BaMg₂O₈P₂ in R-3, point defect As(P), doped with 25% arsenic by HSE06 hybrid DFT => lattice constant a 4.883 Å, lattice constant c 23.61 Å, mean distance from the doped site to its 4 nearest neighbours 1.683 Å, change in volume per atom 2.139 %
PtRh₂Ru₇ in P-6m2 by r2SCAN+rVV10 => density of states within about 0.4 eV of the Fermi level 0.957 states/eV per atom
Ca₅Ir₃O₁₂ in P-62m, point defect Er(Ca) (6-fold site), 1 out of 10 by r2SCAN meta-GGA (remark: doubtful) => net spin moment of the cell 12 μB
Se₃Sn₃Te in P2₁/m by DFT-LDA => density of states within about 0.4 eV of the Fermi level 0.375 states/eV per atom